First-principles data

formula & system & theory & remark & result \\
\hline
an N vacancy near the interface of Si3N4 on the polar faces of Al0.25Ga0.75N & 3.3 Å into the Al0.25Ga0.75N from interface 2, the N face, (000-1), of Al0.25Ga0.75N against Si3N4, at a site bonded to 1 Al + 3 Ga & TASK & one site in one model; a metastable level in HSE06; the same calculation in HSE06 missed its lab check & (+2/+1) charge transition level above the VBM of Al0.25Ga0.75N 0.28 eV; (+1/0) charge transition level above the VBM of Al0.25Ga0.75N 2.89 eV; (0/-1) charge transition level above the VBM of Al0.25Ga0.75N 2.40 eV \\
V_O near the Al2O3/Al0.25Ga0.75N(0001) interface & 0.8 Å into the amorphous Al2O3 from interface 1, the Ga face, (0001), of Al0.25Ga0.75N against Al2O3 & hybrid DFT (HSE06) & one site in one model; a nearby site is lower; a lower state of another sort isn't counted; a lower structure may be missing; this method missed its lab check & (+2/0) charge transition level above the VBM of Al0.25Ga0.75N 2.37 eV \\
an N dangling bond (backed by three Ga) near the interface of SiO2 on the polar faces of Al0.25Ga0.75N & 1.1 Å into the Al0.25Ga0.75N from interface 2, the N face, (000-1), of Al0.25Ga0.75N against SiO2 & hybrid DFT (HSE06) & one site in one model; this method failed its lab check on Si and SiC & (0/-1) charge transition level above the VBM of Al0.25Ga0.75N 1.99 eV; depth of the (0/-1) level below the Al0.25Ga0.75N conduction band minimum 1.73 eV; thermodynamic transition level ε(0/-1) relative to the valence band maximum of amorphous SiO2 2.87 eV; thermodynamic transition level (0/-1), energy below the conduction band minimum of amorphous SiO2 4.60 eV \\
missing nitrogen atom near the interface of Al0.25Ga0.75N coherently grown on GaN(0001) & 3.5 Å into the Al0.25Ga0.75N from interface 1, the Ga face, (0001), of GaN against Al0.25Ga0.75N, at a site bonded to 1 Al + 3 Ga & hybrid DFT (HSE06) & one site in one model; a metastable level; this method missed its lab check & (+2/+1) charge transition level above the VBM of Al0.25Ga0.75N 0.68 eV; depth of the (+2/+1) level below the Al0.25Ga0.75N conduction band minimum 3.03 eV \\